Calculated properties

Mg on Ga's site with added H near the interface of Al2O3 on GaN(0001) (d = 3.5 Å into GaN, interface 1: Ga-polar GaN(0001)/Al2O3) was studied in r²SCAN (remark: one site in one model; shallow levels aren't counted; its depth differs with its charge), where its stable charge from the valence band maximum to the conduction band minimum of GaN equals 0.00 e.